Simulation summary

Formula & Symmetry & System & experiment & Method & Result \\
\hline
CaNi2Ge2 & I4/mmm & - & - & r²SCAN & ρ$_{calc}$ 6.15 g cm⁻³; cohesive energy E$_{c}$ 4.39 eV per atom; density of states at the Fermi energy 0.585 per eV per atom \\
IrB (iridium monoboride) & P6$_{3}$/mmc & (10-12) facet & - & PBE & work function 5.17 eV \\
Rh3 Te4 & C2/m & - & - & r²SCAN & ρ$_{calc}$ 8.75 g cm⁻³; signed distance to the hull of all other phases (positive above) -9 meV atom⁻¹; cohesive energy E$_{c}$ 4.06 eV per atom; density of states at the Fermi energy 0.41 per eV per atom \\
ATS-type SiO2 at 355 K and 1 bar & - & 10% SF6 in N2, emptied to 0.02 bar & - & VASP (PBE-D3) & share released 32.7 % \\
CdTe, doped with 10^17.9 cm⁻³ P, grown at 700 °C with anion share 0.1 & - & - & - & VASP (PBEsol) & log₁₀(p/cm⁻³) 17.77; common logarithm of the compensating charge per cubic centimetre 15.4; decimal logarithm of the solubility in atoms per cubic centimetre 19.23; solute supersaturation Δμ -0.382 eV \\
HfV2 & I41/amd & (001) surface & - & r²SCAN & surface energy 2.09 J m-2 \\
Al2 Ba1 Pt2 (103) surface & I4/mmm & - & - & r²SCAN & work function 3.28 eV \\
rutile titanium dioxide & P4$_{2}$/mnm & - & band gap = 3.0 eV (rutile, bulk) & HSE06 & calculated E$_{g}$ 3.39 eV \\